Calculations on the initial uptake of Si(NCO)4 with no inhibitor on bare Cu(111) surface versus a methylated amorphous SiO2 surface used to model SiOCH, with 2.8 Si-CH3 and 1.4 OH per nm² (at 10 Pa precursor) with transition-state theory on optB88-vdW//r²SCAN+rVV10 (no better than guessing on published processes) (remark: r2SCAN+rVV10 missed its lab check on sticking probabilities; first steps on ideal surfaces, not a film's selectivity; one patch of a glass that a learned potential made; the limits are for a further step that takes 1 s or no time; the slab may have a lower form; this approach missed its lab check on selectivity; uptake on Cu(111) may be too high) yield a lower limit of log10 of the uptake rate on Cu(111) over that on SiOCH (250 °C) of -3.0, a lower limit of log10 of the uptake rate on Cu(111) over that on SiOCH (350 °C) of -4.3, a upper limit of log10 of the uptake rate on Cu(111) over that on SiOCH (250 °C) of -0.5 and a upper limit of log10 of the uptake rate on Cu(111) over that on SiOCH (350 °C) of -0.3.